Ir(EtCp)(CO)2 adsorbed on Ir(111) precovered with 1.9 (EtCp) per nm², 1.61 nm² cell by rev-vdW-DF2 (remark: this method missed its lab check on clean surfaces; an adsorbate's ring lies on the surface, and has nearly left its metal) => adsorption energy ΔE$_{ads}$ (exothermic negative) -2.98 eV, ΔΔE_ads vs. clean surface (positive = weaker binding) 0.66 eV
adsorbed CH$_{3}$ on Mo(110) with preadsorbed CH$_{2}$CHCHCH$_{2}$ at 1.8 per nm², 1.12 nm² cell by rev-vdW-DF2 (remark: this method missed its lab check on clean surfaces; the layer has a lower arrangement that the search missed) => adsorption energy ΔE$_{ads}$ (exothermic negative) -2.62 eV, ΔΔE_ads vs. clean surface (positive = weaker binding) 0.06 eV